Computed values

Crystal; Space group; Functional; Result
CaPbCdF6 (calcium lead cadmium fluoride); P3m1, no. 156; an optimally tuned hybrid (PBE-based, with a spin-orbit correction); calculated band gap indirectness (E_dir − E_g) from the optimally tuned hybrid 0.89 eV
CsSi3BP4; P2_1/m, no. 11; an optimally tuned hybrid (PBE-based, with a spin-orbit correction); calculated band gap indirectness (E_dir − E_g) from the optimally tuned hybrid 0.06 eV
CaY2HfSe6 (calcium yttrium hafnium selenide); Fdd2, no. 43; an optimally tuned hybrid (PBE-based, with a spin-orbit correction); calculated band gap indirectness (E_dir − E_g) from the optimally tuned hybrid 0.00 eV
K2Zn3O4; C2/c; an optimally tuned hybrid (PBE-based, with a spin-orbit correction); calculated band gap indirectness (E_dir − E_g) from the optimally tuned hybrid 0.00 eV
α-sodium aluminum dioxide; -; an optimally tuned hybrid (PBE-based); "calculated band gap indirectness (E_dir − E_g) from the optimally tuned hybrid 0.00 eV; tuned SR EXX fraction 35.4 %; WF spread Ω for the orbital used to tune the hybrid 0.87 Å²"